Task: estimate the r2SCAN result for MgIrTaO6 in P42nm.
Answer: ΔE_f -2.2 eV per atom

Q: What does r2SCAN give for hexagonal SrZn2 in P63/mmc?
A: The ΔE_f is -0.2 eV per atom.

Q: What does r²SCAN+U+rVV10 give for monoclinic K2Co(CO3)2·4H2O in P21/c?
A: The ΔE_f is -1.4 eV per atom.

Q: What does r2SCAN give for cubic Mg3Rh2Si in Fd-3m?
A: The ΔE_f is -0.6 eV per atom.

Q: What does r2SCAN give for tetragonal TiNi5Zn2 in I4/mmm?
A: The ΔE_f is -0.3 eV per atom.

Task: estimate the r2SCAN result for orthorhombic CaNiPd in Imma.
Answer: ΔE_f -0.4 eV per atom

Task: estimate the r²SCAN+rVV10 result for monoclinic LiTlZnCl4 in P21/m.
Answer: ΔE_f -1.5 eV per atom

Task: estimate the r²SCAN+rVV10 result for K2UOS3 in Immm.
Answer: ΔE_f -1.9 eV per atom